First-principles data

ordered Sr2AlTa0.5Nb0.5O6 (P4/mmm) was studied in r2SCAN with the gap of HSE06, with independent particles, where its film extinction coefficient at 193 nm equals 1.11 and its thin-film refractive index (n) at λ = 193 nm equals 2.39.
Within r2SCAN+rVV10 with the gap of HSE06, with independent particles, ordered In0.8Al0.2N (Cmc21) is found to have a film extinction coefficient at 193 nm of 1.19 and a thin-film refractive index (n) at λ = 193 nm of 2.31.
Within r2SCAN, with independent particles, Rh3AgIn4 (P4/mmm) is found to have a film extinction coefficient at 193 nm of 1.84, a thin-film refractive index (n) at λ = 193 nm of 1.82 and a thickness needed to block 193 nm light to OD 3 of 58 nm.
Within r2SCAN, with independent particles, MnNi7 (Fm-3m) is found to have a film extinction coefficient at 193 nm of 1.89, a thin-film refractive index (n) at λ = 193 nm of 0.95 and a thickness needed to block 193 nm light to OD 3 of 60 nm.
Mn2Ni8Ga3Al2Si (P4mm) was studied in r2SCAN, with independent particles, where its film extinction coefficient at 193 nm equals 2.10, its thin-film refractive index (n) at λ = 193 nm equals 2.15 and its thickness needed to block 193 nm light to OD 3 equals 50 nm.
Within r2SCAN, with independent particles, Y4Ir7Ge6 (Im-3m) is found to have a film extinction coefficient at 193 nm of 2.12, a thin-film refractive index (n) at λ = 193 nm of 1.88 and a thickness needed to block 193 nm light to OD 3 of 50 nm.
Within r2SCAN with the gap of HSE06, with independent particles, Ca5MgZn8O2N8 (R-3m) is found to have a film extinction coefficient at 193 nm of 1.25 and a thin-film refractive index (n) at λ = 193 nm of 2.27.
Within r2SCAN with the gap of HSE06, with independent particles, Ni2MnO3 (P-3m1) is found to have a film extinction coefficient at 193 nm of 0.69 and a thin-film refractive index (n) at λ = 193 nm of 1.78.
Mg2GeS4 (Pnma) was studied in r2SCAN with the gap of HSE06, with independent particles, where its film extinction coefficient at 193 nm equals 1.03 and its thin-film refractive index (n) at λ = 193 nm equals 2.99.
Within r2SCAN, with independent particles, Y2Pt3Cu (R-3m) is found to have a film extinction coefficient at 193 nm of 1.79, a thin-film refractive index (n) at λ = 193 nm of 1.74 and a thickness needed to block 193 nm light to OD 3 of 60 nm.
Within r2SCAN+rVV10 with the gap of HSE06, with independent particles, SnGe3Te4 (R3m) is found to have a film extinction coefficient at 193 nm of 2.13 and a thin-film refractive index (n) at λ = 193 nm of 0.97.
Within r2SCAN+rVV10 with the gap of HSE06, with independent particles, AgCu2TaSe4 (P-42m) is found to have a film extinction coefficient at 193 nm of 1.05 and a thin-film refractive index (n) at λ = 193 nm of 2.25.